* Ga2PSb (space group Pmn21), (100) surface, 8.3 Å film: HSE03 electron affinity χ 3.67 eV
* GeSn₂SiO₈ (space group Imm2): DFT-PBE average electron effective mass 0.22 m₀